{"compound": "orthorhombic As2Mg2MnRu", "space_group": "No. 72", "method": "r²SCAN", "ρλ along the worst axis [×10⁻¹⁶ Ω m²]": 125}
{"compound": "monoclinic C3Ga3Mo4V2", "space_group": "No. 15", "method": "r²SCAN", "distance between the nearest vanadium and carbon atoms [angstrom]": 2.01, "distance between the nearest molybdenum and carbon atoms [angstrom]": 2.10, "distance between the nearest vanadium and gallium atoms [angstrom]": 2.71}
{"compound": "triclinic Co2MnO24P6V3", "space_group": "No. 1", "method": "r2SCAN+U", "conduction-band density-of-states effective mass [m0]": 8.5, "electron effective density of states (Nc) at 300 K [cm^-3]": 6.3e+20, "energy difference from the first conduction band to the next with the same spin [eV]": 0.01, "separation between the spin-up and spin-down conduction band minima [eV]": 0.95, "effective mass of holes [m0]": 17, "valence band DOS mass [m0]": 7.7}
{"compound": "monoclinic FGaO6P2", "space_group": "No. 15", "method": "r²SCAN", "EFG Vzz (Ga) [×10²¹ V/m²]": 8.89, "asymmetry parameter of the electric field gradient at Ga": 0.08, "magnitude of the Ga quadrupole coupling constant [MHz]": 36.8, "highest Ga NQR frequency [MHz]": 18.4, "EFG Vzz (P) [×10²¹ V/m²]": -5.39, "asymmetry parameter of the electric field gradient at P": 0.95}
{"compound": "CoPa2ZrS5", "space_group": "Cmc21", "method": "r²SCAN", "formation energy per atom [eV atom⁻¹]": -1.64}
{"compound": "tetragonal FeMnScSi2", "space_group": "No. 119", "method": "r²SCAN", "distance between nearest silicon atoms [angstrom]": 2.32, "distance between the nearest iron and silicon atoms [angstrom]": 2.35, "distance between the nearest manganese and silicon atoms [angstrom]": 2.35, "distance between the nearest scandium and silicon atoms [angstrom]": 2.87}
{"compound": "tetragonal GaLaZn3", "space_group": "No. 107", "method": "r²SCAN", "magnitude of the Ga quadrupole coupling constant [MHz]": 11.6, "highest Ga NQR frequency [MHz]": 5.78}
{"compound": "tetragonal BNiRu2Zr", "space_group": "No. 123", "method": "r²SCAN", "CIE L*": 78, "CIELAB a*": -2, "CIE 1976 b* coordinate": 1, "CIE 1976 a,b chroma": 2}